r2SCAN gives an O vacancy near the interface of SiO2 on the polar faces of GaN (a-SiO2/GaN(0001) Ga-face, interface 1, 5.8 Å into the a-SiO2, site bonded to 2 Si) (remark: one site in one model; a metastable level in HSE06; includes a wider rearrangement of the stack; not converged with the cell's size; the same calculation in HSE06 missed its lab check) a (+1/0) charge transition level above the VBM of GaN of 1.09 eV.

r2SCAN gives nitrogen vacancy near the interface of (0001)-oriented GaN with Al2O3 (GaN side of interface 2, the N-face (000-1) of GaN facing Al2O3, 6.2 Å in, 4 Ga neighbours) (remark: one site in one model; one charge is only metastable; the same calculation in HSE06 missed its lab check) a (+3/+2) charge transition level above the VBM of GaN of -0.15 eV, a (+3/+1) charge transition level above the VBM of GaN of -0.16 eV, a (+2/+1) charge transition level above the VBM of GaN of -0.17 eV and a (0/-1) charge transition level above the VBM of GaN of 2.52 eV.